DFT results

HISS run on orthorhombic zirconium gold boride Zr₂AuB₂ [No. 65] finished: calculated VBM–CBM gap = 0.00 eV
r²SCAN run on rhombohedral Sn₂Pb₃S₂Se₃ [No. 160], under biaxial strain of -0.5% in the (112̄0) plane finished: strain energy = 0.271 meV/atom, mean in-plane normal stress in the tension-positive convention = -0.072 GPa